Computed values

Calculations on Sr3AlO (strontium aluminum oxide) (Pm-3m, no. 221) with HSE06 hybrid DFT yield a formation energy of -1.15 eV/atom. Calculations on Ca2Sn2AsP (P4mm, no. 99) with GGA-PBEsol yield a formation energy of -0.76 eV/atom. Calculations on the Hf-Ti-Mo-Ga compound Hf5TiMo2Ga4 (Cm, no. 8) with SevenNet-0 (machine-learned potential) yield a formation energy of -0.41 eV/atom. With r2SCAN meta-GGA, we obtain for SrZn4S5 (strontium zinc sulfide) (C2/m, no. 12) a formation energy of -0.99 eV/atom. With MACE-MPA-0 (machine-learned potential), we obtain for CaFePtSi2 (calcium iron platinum silicide) (I-4m2, no. 119) a formation energy of -0.74 eV/atom. With GGA-PBEsol, we obtain for alpha2-trititanium aluminide a formation energy of -0.29 eV/atom. In experiments on it, the formation enthalpy is -0.255 eV/atom (298 K). Calculations on Pb2TiSe2S2 (Fmm2, no. 42) with PET-OMat-S (machine-learned potential) yield a formation energy of -0.77 eV/atom. With WC, we obtain for YAuS2 (yttrium gold sulfide) (R-3m, no. 166) a formation energy of -1.29 eV/atom. With rSCAN, we obtain for Li2Ba2ZrSe3S2 (C2/m, no. 12) (remark: doubtful: it includes the strain energy of another functional's geometry) a formation energy of -1.91 eV/atom. With PBEsol+SOC, we obtain for AlTiSiN (P63mc, no. 186) (remark: doubtful: it includes the strain energy of another functional's geometry) a formation energy of -0.51 eV/atom. Calculations on Zr2CoAl8 (P4/mmm) with OFR2 yield a formation energy of -0.51 eV/atom. Calculations on the Zr-Ir-Au-Zn compound ZrIrAuZn (I-4m2, no. 119) with vdW-DF-cx yield a formation energy of -0.55 eV/atom.